First-principles data

According to HSE06 on r²SCAN geometries, an O atom (bonded to 1 In, 2 Ga and 1 Zn; 3.67 Å from the defect) at interstitial H (charge -1; as H on metal; nearest metals Zn at 1.7 Å, In at 1.8 Å, Ga at 3.0 Å, Zn at 3.0 Å and Ga at 3.5 Å) in amorphous InGaZnO4 (cooled at 270 K/ps) (remark: such values missed their lab check; a learned potential made the glass; usually not the lowest form at this charge) has a nuclear quadrupole coupling constant C_Q of ¹⁷O of 3.68 MHz.